Computed values

Crystal & System & Theory & Charge of the departing Si atom in the intrinsic atomic orbital basis [e] \\
\hline
second intermediate in the aqueous cleavage of the Si-Si bond of Si(GeH3)2(OH)-SiH3 (a cluster model of SiGe) by HF2⁻ & 3 further explicit waters, etchant at 1 mol/L, associative path; at this point: with the bond broken and a new group on the center & ωB97M-V/SMD//B3LYP-D4 & -0.26 \\